Calculations on an O atom (neighbours Zn at 1.93 Å (which has 4 O), Zn at 2.02 Å (4 O), Zn at 2.05 Å (4 O), In at 2.26 Å (5 O); 3.93 Å from the defect) at an O vacancy holding one H (charge -1; as H on metal; the missing O was bonded to 3 In and 1 Ga; nearest metals Ga at 1.6 Å, In at 2.2 Å, In at 2.4 Å, In at 2.5 Å and Ga at 3.4 Å) in amorphous 2:1:2 indium-gallium-zinc oxide with HSE06 ΔSCF on r2SCAN geometries (remark: not checked against measurements; a learned potential made the glass; the structure isn't a minimum in HSE06; it may ionize in a larger cell; metals trap two of the electrons, and in HSE06 such forms are almost never as stable as charge +1; without the cell's charged background, about 0.2 eV higher per unit of positive charge) yield a core-level O 1s binding-energy shift (relative to its element's mean in the defect-free film) of -0.83 eV. With PBE0-D3(BJ)//ωB97X-D3(BJ), we obtain for the oxidative addition Ni(PF3)3(g) + Si2H6(g) → Ni(SiH3)2(PF3)3(g) (remark: the same calculation in ωB97M-V missed its lab check on transition metals' reaction enthalpies) a reaction enthalpy at 298 K of -77.2 kJ/mol.